Computed values

formula	symmetry	functional	calculated absorption edge offset above E_g [eV]	photon energy at which the direct absorption coefficient reaches 10 μm⁻¹ [eV]	α_dir(589 nm) [per μm]	ideal solar conversion efficiency of a 0.5 micron thick PV cell without phonon-assisted absorption [%]
Tl2EuP4O12	I-4	r²SCAN shifted to the HSE06 gap	0.03	7.05	5.7	18.9